First-principles data

Task: estimate the DFT-r2SCAN result for a defect pair of an O vacancy and a Ga-for-In substitution in c-diindium trioxide.
Answer: ΔE relative to the closest pair (lowest found, q = +2, d = 4.78 Å) 0.61 eV and ΔE relative to the closest pair (lowest found, q = +2, d = 4.98 Å) 0.27 eV

Task: estimate the DFT-r2SCAN result for the (10-10) surface of Y3CoAlS7 (P63) (ending in S over S and Y).
Answer: sphere-integrated magnetic moment of the topmost cobalt atoms 2.41 Bohr magnetons

Task: estimate the DFT-r2SCAN result for the (0001) surface plane of PbAgLu (P-62m) (terminated by Ag₃Pb₂ over Lu₃Pb).
Answer: vacuum work function 4.59 eV

Q: What does r2SCAN+rVV10 with HSE06 band edges give for an Al vacancy in AlMg₂AgSe₄ (I-42m) (remark: further charges may be stable)?
A: The (2+/+) thermodynamic transition level above the valence band edge is 0.00 eV, the (2+/+) thermodynamic transition level below the conduction band edge is 2.90 eV, the (+/0) thermodynamic transition level above the valence band edge is 0.95 eV, the (+/0) thermodynamic transition level below the conduction band edge is 1.96 eV, the (0/-) thermodynamic transition level above the valence band edge is 1.37 eV and the (0/-) thermodynamic transition level below the conduction band edge is 1.54 eV.

Q: What does r2SCAN+rVV10 give for the (20-1) surface plane of C₆H₈Cl₂CuN₂ (C2/m) (terminated by Cl over 2 H)?
A: The ESS − EV (filled surface states) is 0.38 eV and the direction-averaged surface stress (tensile positive) is 0.1 N/m.

Task: estimate the DFT-HSE06 result for a defect pair of an O vacancy and a Mg-for-Ti substitution in rutile (titanium(IV) oxide) (remark: sensitive to the host's soft mode; the host may rearrange around Mg_Ti–v_O(+2); shallow levels aren't counted).
Answer: max. stable charge state 2 e

Task: estimate the r2SCAN with HSE06 band edges result for Sr vacancy in SrMgB2O5 (P21/c) (remark: further charges may be stable).
Answer: (-/2-) thermodynamic transition level above the valence band edge 2.42 eV and (-/2-) thermodynamic transition level below the conduction band edge 4.20 eV

Q: What does DFT-r2SCAN give for the (100) surface plane of Ir₃La₂Sb₄ (Pnma) (terminated by Sb over Sb and Ir)?
A: The vacuum work function is 4.62 eV.

Task: estimate the r2SCAN with HSE06 band edges result for a F-for-S substitution in NbCu₃Se₂S₂ (Cmm2).
Answer: PL FWHM (300 K, hole capture, initial charge 0) 0.32 eV

Q: What does r2SCAN+rVV10 give for the (100) surface plane of CdTl₂GeTe₄ (I-42m) (terminated by 2 Te over Tl₂CdGe, from the bulk band edges)?
A: The conduction band minimum below the vacuum level is 4.81 eV.

Q: What does DFT-HSE06 give for the (001) surface of SrCl2·2H2O (C2/c) (ending in H over O and H, from the bulk band edges)?
A: The ionization energy is 8.00 eV.

Task: estimate the r2SCAN with HSE06 band edges result for a Cl-for-O substitution in two-layer pseudowollastonite (monocalcium silicate) (8f position, fractional coordinates 0.23, 0.4, 0.39, synthesis conditions most favouring the defect).
Answer: formation energy (charge +1, Fermi level at VBM) -1.74 eV, formation energy (charge 0, Fermi level at VBM) 3.42 eV and formation energy (charge -1, Fermi level at VBM) 7.56 eV